Simulation summary

1. diamond cubic silicon (Fd-3m), C_i–Pt_Si center, charge +1, spin 1/2, about Cs symmetry, nucleus: Si with 1 C at 1.81 Å, 3 Si at 2.34 to 2.44 Å and 1 Pt at 2.45 Å, 1.81 Å from the atom with the most spin: PBEsol on HSE06 geometries (remark: the isotropic part lacks core polarization) ²⁹Si isotropic hf coupling (Axx + Ayy + Azz)/3 19.3 MHz, axial component b of the ²⁹Si hyperfine tensor (A∥ = a + 2b) -0.81 MHz
2. monoclinic ordered Sc0.125Al0.875N (Cm), Si_Al defect, alloy with ordered site occupancy, 4b crystallographic site with 4 adjacent nitrogen atoms, 1.89 Å away on average: DD-RSH-CAM (remark: a lower state may be missing; a charge may not be stable; this method missed its lab check on levels) spectral width of the emission at T = 300 K (h⁺ capture, initial q = 0) 0.78 eV
3. gas-phase dissociative electron attachment e⁻ + C5Me5H → C9H13 (SMILES CC1=C(C)C(C)=C(C)[CH]1) + CH3⁻, parent molecule: pentamethylcyclopentadiene: B2GP-PLYP-D3(BJ)//ωB97X-D3(BJ) (remark: not checked against measurements) thermochemical threshold Eth(0 K) 2.87 eV
4. InP (F-43m), In on P's site at the P core of the perfect 60° dislocation, Burgers vector 1/2⟨110⟩, line along ⟨110⟩, glide plane (111), core structure: glide set, with a 5/7 ring and a single period, one defect per 16.7 Å of line: HSE06 on r²SCAN geometries (remark: the same calculation in r2SCAN missed its lab check in Si; includes the potential of a charged line, which depends on the cell) dislocation binding energy for a Fermi level 0.81 eV above the valence band maximum, positive if attractive 3.03 eV, dislocation binding energy for a Fermi level 1.2 eV above the valence band maximum, positive if attractive 2.26 eV
5. bare Mo(110), reaction MoCl5 → MoCl5* (between the inhibitors) at a full inhibitor layer of 1-octanethiol (bound by OctSH → C8H17S* + ½ H2; 5.9 per nm²), less one molecule per cell,, 1.54 nm² cell, gas at 10 Pa: transition-state theory on rev-vdW-DF2//r²SCAN+rVV10 (remark: not checked against measurements; each molecule is taken to wait as the bound ion; from a constrained structure, not a true saddle; the inhibitors move aside, over an unknown barrier; the reference layer relaxed to a lower form; the top may be a constrained point on the way into the layer; with estimated vibrations) log10 of the reactive sticking probability at 400 °C -5.9
6. solid Al(C9H11F6N2O)(Me)2 (C9H11F6N2O has SMILES CN(C)CCN=C(C=C([O-])C(F)(F)F)C(F)(F)F), hypothetical molecular crystal isostructural with the In analogue, space group P21/c, 4 f.u. per primitive cell, ordered approximation to a disordered crystal: r²SCAN-D4//rev-vdW-DF2 (remark: the same calculation in rev-vdW-DF2 missed its lab check on differences between like compounds; melting and decomposition are ignored; this method overstates metal-organics' vapor pressures, on average over tenfold) log10 of the 25 °C saturation vapor pressure in Pa 0.3, log10 of the 75 °C saturation vapor pressure in Pa 2.7, log10 of the 125 °C saturation vapor pressure in Pa 4.5, sublimation point at 1 Torr 334 K
7. Mg-on-Mo substitutional defect at a C11b MoSi2 (112)/[1-10] symmetric tilt boundary, areal solute density 2.44 atoms/nm²: DFT (r2SCAN) nearest-neighbour Mg–Si spacing (minimum) 2.69 Å, Bader charge qB of the Mg impurity 1.63 e, grain boundary expansion relative to the clean boundary, measured along the boundary normal 0.20 Å
8. gaseous SnHEt3, name: triethylhydridotin: ωB97M-V//ωB97X-D3(BJ) C 2p contribution to the hole orbital after ionisation without geometry relaxation 64 %, Sn 5p contribution to the hole orbital after ionisation without geometry relaxation 18 %, H 1s contribution to the hole orbital after ionisation without geometry relaxation 13 %, rms radius of the hole orbital for vertical ionization 2.2 Å
9. reaction Rh(acac)(cod)* → Rh(CH3C(O)CHC(CH2)O)(cod)* + H* on Rh(111) precovered with 1.3 acac per nm², 1.57 nm² cell, acac: acetylacetonate, cod: 1,5-cyclooctadiene: r²SCAN+rVV10//rev-vdW-DF2 (remark: the same calculation in rev-vdW-DF2 missed its lab check on clean surfaces' barriers; any barrier to entering the layer is left out; the slab's lower magnetic state isn't used) TS energy vs. gas-phase reactant -2.58 eV
10. F-transfer step from adsorbed SiHF2 to the Ru(0001) surface, SiHF2* → SiHF* + F*: rev-vdW-DF2 (remark: not checked against measurements; a bond is so stretched that an adsorbate may be little more than its pieces) surface reaction energy ΔE, each adsorbate in its own cell 0.84 eV
11. clean monoclinic HfO2(-111) surface, etch step *HfF + HF(g) → *HfF-F + H (on 1 O) (HF splitting its H-F bond; once the site has reacted with 1 HF), surface area of 1.31 nm² per cell: ωB97M-V//r²SCAN+rVV10 (remark: not checked against measurements; a higher saddle may lie on the way; the saddle covers only a later part of the step; the saddle covers only part of the step) activation barrier in the reverse direction 0.07 eV
12. CaPdSn2 (Cmcm), r2SCAN structure, axes a < c < b: DFT (r2SCAN) (ρ₀λ)_a, constant mean free path 20.2 ×10⁻¹⁶ Ω m², b-axis ρ₀λ figure of merit in the constant-mean-free-path approximation 19.1 ×10⁻¹⁶ Ω m², (ρ₀λ)_c, constant mean free path 15.3 ×10⁻¹⁶ Ω m², ρλ (constant λ, from direction-averaged σ) 17.9 ×10⁻¹⁶ Ω m²
13. gas-phase reaction HN(CH3)2 + Si(OCH3)(OSiH3)3 → Si(OH)(OSiH3)3 + N(CH3)3, second reactant: a molecular model of a methoxy group; surface modeled: silica: PW6B95-D3(BJ)//ωB97X-D3(BJ) (remark: not checked against measurements) enthalpy change of the reaction at 298 K -35.4 kJ/mol
14. Sb substitutional at the Ga site of freestanding single-layer GaTe: hybrid DFT (HSE06) (remark: such sites, shapes and spins missed their lab check) total spin moment, charge state -2 0.0 μ_B, shortest Sb–Ga interatomic distance at charge -2 2.60 Å, Bader partial charge on the Sb atom, cell charge -2 0.01 e
15. gaseous Mo(CO)3(CNMe), name: tricarbonyl(methyl isocyanide)molybdenum: binary-encounter-Bethe (BEB) theory on Hartree-Fock orbitals with an ωB97M-V threshold (remark: not checked against measurements; Hartree-Fock's electronic state may differ from DFT's) total EI cross section (8 eV) 0.184 Å², total EI cross section (10 eV) 1.36 Å², total EI cross section (12 eV) 2.44 Å², total EI cross section (15 eV) 3.86 Å², total EI cross section (20 eV) 7.29 Å², total EI cross section (30 eV) 13.3 Å²
16. gaseous BF2(NH3), name: amminedifluoroboron: PBE0-D3(BJ)//ωB97X-D3(BJ) (remark: not checked against measurements; a structure keeps a stray imaginary mode) first adiabatic ionization energy 5.45 eV
17. short-circuited MoN(0001)/Pca2_1-HfO2(001)/MoN(0001) heterostructure with each electrode terminated by its Mo plane, 8-cation-layer monodomain film, abrupt interfaces, NiAs-type MoN electrodes strained to match, cubic fluorite as the polarization reference: PBEsol with a finer k-mesh on r²SCAN+rVV10 geometries (remark: the same calculation in r2SCAN+rVV10 missed its lab check; the electrode is strained by up to 5.7%; includes any change in the interface's bonding) switching-induced shift of the electron injection barrier (P away from minus toward the electrode) -0.42 eV
18. tetragonal lead titanate, C_Pb defect: r²SCAN with HSE06 band edges (remark: a charge may not be stable; the host's gap is unsure) (0/2+) transition level above the valence band 2.44 eV, (0/2+) transition level below the conduction band 0.62 eV, (2−/0) transition level above the valence band 2.53 eV, (2−/0) transition level below the conduction band 0.53 eV
19. B19 AuCd (Pmma): PBEsol + Boltzmann transport (remark: the same calculation in r2SCAN missed its lab check) a-axis phonon-limited resistivity at 295 K 5.25 μΩ·cm, ρph along the b axis at 295 K 6.44 μΩ·cm, ρc(295 K), phonon-limited 6.40 μΩ·cm, phonon-limited electrical resistivity at 295 K, averaged over directions 5.98 μΩ·cm
20. low-density a-InGaZnO4 (ρ = 5.53 g/cm³), O atom (bonded to 1 In, 1 Ga and 1 Zn; 3.41 Å from the defect) at an O vacancy (charge 0; the missing O was bonded to 1 In, 1 Ga and 2 Zn; nearest metals In at 1.9 Å, Zn at 2.0 Å, Zn at 2.2 Å, Ga at 2.3 Å and Zn at 3.6 Å): HSE06 on r²SCAN geometries (remark: such values missed their lab check; a learned potential made the glass) oxygen-17 quadrupolar coupling C_Q 5.73 MHz
21. orthorhombic Lu3BC3 (Cmcm), crystal structure from r²SCAN, cell edges a, b, c in order of increasing length: hybrid DFT (HSE06) areal ballistic conductance for transport normal to the (111) plane 0.0947 ×10¹⁵ S/m²
22. an O vacancy holding two H in amorphous In-Zn oxide (In:Zn = 1:3): HISS (remark: a learned potential made the glass; not checked against measurements; in r2SCAN it would probably ionise first at some sites; a larger cell would probably lower r2SCAN's barrier at most sites) site-to-site spread (1σ) in the lowest elementary-step reaction barrier from two metal-coordinated H to H2 at charge 0 0.50 eV
23. the gas-phase dissociative electron attachment e⁻ + IrCl(OH) → IrCl + OH⁻: r²SCAN-D4//ωB97X-D3(BJ) (remark: not checked against measurements) thermochemical threshold Eth(0 K) 2.37 eV
24. tetragonal copper dialuminide (CuAl2) (I4/mcm), Br_i defect, most stable site, Br next to 4 Al and 4 Cu, host Al displaced off the lattice sites, Br taken from Br2 gas: DFT (r2SCAN) (remark: not checked against measurements; the small cell strains the interstitial, raising its energy) energy of solution ΔE_sol (ZPE not included) 2.55 eV, ZPE-corrected solution energy 2.57 eV
25. amorphous oxide with a metal composition of In:Ga:Zn = 1:1:2, Zn atom (with a share of the trapped electrons; neighbours O at 1.95, 2.01 and 2.03 Å; nearest metal In at 2.53 Å; 1.66 Å from the defect) at an O vacancy (charge 0; the missing O was bonded to 2 In and 2 Zn; nearest metals Zn at 1.7 Å, In at 2.2 Å, In at 2.6 Å, Zn at 3.0 Å and Ga at 3.1 Å): LAK on r²SCAN geometries (remark: such values missed their lab check; a learned potential made the glass; the sign means little, as η is near 1) C_Q (e²qQ/h) of ⁶⁷Zn 9.9 MHz, EFG asymmetry parameter η 0.87
26. α-alumina, N_i defect, q = -1, point group C1: HSE06 at r²SCAN's lattice nitrogen–oxygen bond distance in the defect center 1.469 Å
27. the gas-phase reaction TiCl3(OSiH3) → TiCl2(OSiH3) + Cl: PBE0-D3(BJ) Ti-Cl bond length to the leaving ligand in the reactant 2.181 Å, Wiberg-Mayer bond order to the leaving group (total) 1.02, relaxed force constant of the breaking bond 254 N/m, net Bader charge on the leaving group in the reactant -0.55 e, electronic bond dissociation energy without fragment relaxation 422 kJ/mol
28. hafnon (hafnium silicate), Sn_i defect, in the lowest-energy configuration along its migration path: DFT (PBEsol) (remark: a rival form or path lies close; not checked against measurements) relaxation volume (charge state +4, electron reservoir at the VBM) 18.4 Å3, relaxation volume in charge state +4 with the Fermi level at the conduction band minimum 33.0 Å3
29. Pca2₁ Hf0.5Zr0.5O2 with 6.25% Ce on the cation sites, film orientation (111), biaxial strain 0%, one Hf15Zr15Ce2O64 SQS, switching path: uniform, via tetragonal: DFT-LDA (remark: the same calculation in r2SCAN+rVV10 missed its lab check; real films switch at far lower fields) intrinsic coercive field from the maximum slope of the switching path, forward 11.4 MV/cm, backward-switching intrinsic Ec, from the steepest gradient of the energy–polarization path 11.6 MV/cm
30. clean tungsten (110) surface, reaction Al(iBu)3 → Al(iBu)2* + iBu* (Al(iBu)3 = triisobutylaluminium), A = 1.48 nm² per cell: rev-vdW-DF2//r²SCAN+rVV10 (remark: not checked against measurements) ΔEr for forming the adsorbed products from the non-interacting reactants -3.27 eV
31. short-circuited TiN(111)/Pca2_1-Hf0.5Zr0.5O2(001)/TiN(111) heterostructure with each electrode terminated by its Ti plane, 8 cation planes thick, ordered alloy, rock-salt TiN strained to fit the film, abrupt single-domain model, polarization counted from cubic fluorite, with 1/6 O added for each outermost cation at its top interface, polarized away from the top interface, at the interface that the polarization points toward: r²SCAN+rVV10 (remark: not checked against measurements; the film became distorted at an interface; the film reconstructed here) surface density of contacts between the film's Zr and the electrode's Ti 13.9 per nm², smallest interatomic separation between film-side Zr and electrode-side Ti 2.88 Å, interatomic distance averaged over Zr(film)···Ti(electrode) contacts 3.37 Å
32. S substituting for one Ir atom at a depth of 0.3 Å in Al/Ir-terminated IrAl(110), sulfur relaxes away from the ideal site: rev-vdW-DF2 (remark: this method missed its lab check on pure metals; metastable, as the impurity lies lower away from the site) substitution energy of S for Ir (S referenced to gas-phase H2S minus H2, Ir to solid Ir) -0.10 eV, segregation energy relative to the equivalent site 4.4 Å below the surface (negative if this site is favored) -3.62 eV